Crystal; Case; Theory; Remark; Result
reaction Ru(acac)2(CO)2* → Ru(CH3C(O)CHC(CH2)O)(acac)(CO)2* + H* on Ru(0001) precovered with 7.5 H per nm²; 1.59 nm² cell, acac: acetylacetonate; rev-vdW-DF2; this method missed its lab check on clean surfaces' barriers; "activation energy (Ea) relative to the adsorbed reactant state 0.15 eV; transition-state energy relative to that on the clean surface, both referenced to the gas phase 0.41 eV"
detachment of N(CH3)2 from the Mo adatom of Mo(N(CH3)2)* on Mo(110), with N(CH3)2 remaining on the surface; -; r2SCAN+rVV10//rev-vdW-DF2; the same calculation in rev-vdW-DF2 missed its lab check; activation energy (Ea) relative to the adsorbed reactant state 0.46 eV